Computed values

Q: What does DFT-r2SCAN give for Ni3Ga3Si4 in Im-3m?
A: The mass per unit volume is 6.12 g cm⁻³, the signed distance to the hull of all other phases (positive above) is 84 meV atom⁻¹, the cohesion energy is 4.37 eV atom⁻¹ and the N(E_F) is 0.16 per eV per atom.

Task: estimate the r2SCAN+rVV10 result for rhombohedral tin bismuth antimonide (SnBi3Sb6) in R3m.
Answer: mass per unit volume 7.66 g cm⁻³, signed distance to the hull of all other phases (positive above) 17 meV atom⁻¹, cohesion energy 2.78 eV atom⁻¹ and N(E_F) 0.30 per eV per atom

Q: What does DFT-r2SCAN give for CaC6 in P63/mmc?
A: The mass per unit volume is 2.58 g cm⁻³, the signed distance to the hull of all other phases (positive above) is 35 meV atom⁻¹, the cohesion energy is 6.89 eV atom⁻¹ and the N(E_F) is 0.21 per eV per atom.

Q: What does DFT-r2SCAN give for Ba2PbInTi2Nb2O12 in P-4m2?
A: The mass per unit volume is 6.83 g cm⁻³, the signed distance to the hull of all other phases (positive above) is 103 meV atom⁻¹, the cohesion energy is 6.08 eV atom⁻¹ and the N(E_F) is 0.20 per eV per atom.

Task: estimate the DFT-r2SCAN result for tetragonal Ir-Pd-Ag compound IrPd2Ag in P4/mmm.
Answer: mass per unit volume 13.91 g cm⁻³, signed distance to the hull of all other phases (positive above) 135 meV atom⁻¹, cohesion energy 4.45 eV atom⁻¹ and N(E_F) 0.80 per eV per atom

Task: estimate the r2SCAN+rVV10 result for rhombohedral Ba2Pr3As4Br in R-3m.
Answer: mass per unit volume 5.70 g cm⁻³ and signed distance to the hull of all other phases (positive above) 34 meV atom⁻¹

Task: estimate the DFT-r2SCAN result for SrGaAsTe in Cmc21.
Answer: mass per unit volume 4.94 g cm⁻³, signed distance to the hull of all other phases (positive above) 328 meV atom⁻¹ and cohesion energy 3.36 eV atom⁻¹

Q: What does r2SCAN+rVV10 give for hexagonal GaB4N4 in P-6m2?
A: The mass per unit volume is 2.84 g cm⁻³, the signed distance to the hull of all other phases (positive above) is 77 meV atom⁻¹, the cohesion energy is 6.44 eV atom⁻¹ and the N(E_F) is 0.06 per eV per atom.

Q: What does DFT-r2SCAN give for tetragonal beryllium platinum sulfide (BePt4S5) in P42/m?
A: The mass per unit volume is 8.71 g cm⁻³, the signed distance to the hull of all other phases (positive above) is 130 meV atom⁻¹ and the cohesion energy is 4.68 eV atom⁻¹.

Task: estimate the DFT-r2SCAN result for monoclinic YMgSi2O5N in C2.
Answer: mass per unit volume 4.03 g cm⁻³, signed distance to the hull of all other phases (positive above) -9 meV atom⁻¹ and cohesion energy 6.42 eV atom⁻¹

Task: estimate the DFT-PBEsol result for orthorhombic VWFeCoSi2 in Pmc21.
Answer: mass per unit volume 9.35 g cm⁻³, signed distance to the hull of all other phases (positive above) 36 meV atom⁻¹ and N(E_F) 0.37 per eV per atom

Task: estimate the DFT-r2SCAN result for orthorhombic calcium indium phosphide (Ca5In2P6) in Pbam.
Answer: mass per unit volume 3.36 g cm⁻³ and cohesion energy 3.82 eV atom⁻¹

Task: estimate the r2SCAN+rVV10 result for orthorhombic barium palladium fluoride (Ba2PdF6) in Cmce.
Answer: mass per unit volume 5.09 g cm⁻³, signed distance to the hull of all other phases (positive above) -2 meV atom⁻¹ and cohesion energy 4.86 eV atom⁻¹

Task: estimate the DFT-r2SCAN result for cubic Pd-Au-Al compound PdAuAl2 in Fm-3m.
Answer: mass per unit volume 9.87 g cm⁻³, signed distance to the hull of all other phases (positive above) 83 meV atom⁻¹, cohesion energy 4.27 eV atom⁻¹ and N(E_F) 0.20 per eV per atom

Task: estimate the DFT-r2SCAN result for monoclinic Mg6Se5S in C2/m.
Answer: mass per unit volume 3.98 g cm⁻³, signed distance to the hull of all other phases (positive above) 18 meV atom⁻¹ and cohesion energy 3.65 eV atom⁻¹

Task: estimate the r2SCAN+rVV10 result for monoclinic Ba16GeO17 in P21/m.
Answer: mass per unit volume 5.91 g cm⁻³, signed distance to the hull of all other phases (positive above) 58 meV atom⁻¹ and cohesion energy 5.32 eV atom⁻¹

Task: estimate the DFT-PBEsol result for rhombohedral titanium iron ruthenium silicide (TiFe8Ru2Si9) in R-3m.
Answer: mass per unit volume 7.27 g cm⁻³, signed distance to the hull of all other phases (positive above) 31 meV atom⁻¹ and N(E_F) 0.18 per eV per atom

Task: estimate the DFT-r2SCAN result for RuRh3Be16Al4 in R3m.
Answer: mass per unit volume 4.85 g cm⁻³, signed distance to the hull of all other phases (positive above) -7 meV atom⁻¹, cohesion energy 4.62 eV atom⁻¹ and N(E_F) 0.12 per eV per atom

Q: What does r2SCAN+rVV10 give for monoclinic tin telluride (Sn5Te7) in C2/m?
A: The mass per unit volume is 6.34 g cm⁻³, the signed distance to the hull of all other phases (positive above) is 42 meV atom⁻¹, the cohesion energy is 3.11 eV atom⁻¹ and the N(E_F) is 0.36 per eV per atom.

Q: What does DFT-r2SCAN give for cubic strontium palladium oxide (SrPd3O4) in Pm-3n?
A: The mass per unit volume is 7.83 g cm⁻³, the signed distance to the hull of all other phases (positive above) is -87 meV atom⁻¹, the cohesion energy is 4.49 eV atom⁻¹ and the N(E_F) is 0.14 per eV per atom.

Task: estimate the DFT-r2SCAN result for orthorhombic lithium lutetium titanium oxide (LiLuTi2O6) in Pnma.
Answer: mass per unit volume 6.17 g cm⁻³ and cohesion energy 6.58 eV atom⁻¹

Task: estimate the DFT-r2SCAN result for Cu3Ta2O8 in P-1.
Answer: mass per unit volume 7.53 g cm⁻³, signed distance to the hull of all other phases (positive above) 39 meV atom⁻¹ and cohesion energy 5.85 eV atom⁻¹

Task: estimate the DFT-r2SCAN result for Mg5B6O2 in R-3m.
Answer: mass per unit volume 2.93 g cm⁻³, signed distance to the hull of all other phases (positive above) 32 meV atom⁻¹, cohesion energy 4.96 eV atom⁻¹ and N(E_F) 0.14 per eV per atom

Task: estimate the DFT-r2SCAN result for tetragonal MgBeSi2As4 in I-4.
Answer: mass per unit volume 3.82 g cm⁻³ and signed distance to the hull of all other phases (positive above) 47 meV atom⁻¹

Q: What does DFT-r2SCAN give for tetragonal AgCdZnAlTe4 in I-4?
A: The mass per unit volume is 5.48 g cm⁻³, the signed distance to the hull of all other phases (positive above) is 2 meV atom⁻¹ and the cohesion energy is 2.76 eV atom⁻¹.

Q: What does DFT-r2SCAN give for monoclinic bismuth gold oxide (BiAuO2) in P21/m?
A: The mass per unit volume is 10.36 g cm⁻³ and the cohesion energy is 3.63 eV atom⁻¹.

Task: estimate the DFT-r2SCAN result for cubic YOF in F-43m.
Answer: mass per unit volume 5.28 g cm⁻³ and cohesion energy 6.78 eV atom⁻¹
In the lab, YOF (phase not stated) shows a density of 5.18 g/cm³.

Task: estimate the r2SCAN+U+rVV10 result for monoclinic SrPb3Mn4S4Br8 in Pm.
Answer: mass per unit volume 5.45 g cm⁻³ and signed distance to the hull of all other phases (positive above) 41 meV atom⁻¹

Task: estimate the DFT-r2SCAN result for wolframite indium tantalate.
Answer: mass per unit volume 8.23 g cm⁻³, signed distance to the hull of all other phases (positive above) -58 meV atom⁻¹ and cohesion energy 6.25 eV atom⁻¹

Q: What does r2SCAN+U give for KAgV2Te2O12 in Cm?
A: The mass per unit volume is 4.38 g cm⁻³ and the signed distance to the hull of all other phases (positive above) is 12 meV atom⁻¹.

Task: estimate the DFT-r2SCAN result for tetragonal Cs-Zn-Bi compound CsZn2Bi2 in I4/mmm.
Answer: mass per unit volume 6.99 g cm⁻³, signed distance to the hull of all other phases (positive above) -11 meV atom⁻¹, cohesion energy 1.88 eV atom⁻¹ and N(E_F) 0.22 per eV per atom

Q: What does r2SCAN+rVV10 give for tetragonal ZnGa2GeAs4 in I-4?
A: The mass per unit volume is 5.35 g cm⁻³, the signed distance to the hull of all other phases (positive above) is 8 meV atom⁻¹ and the cohesion energy is 3.33 eV atom⁻¹.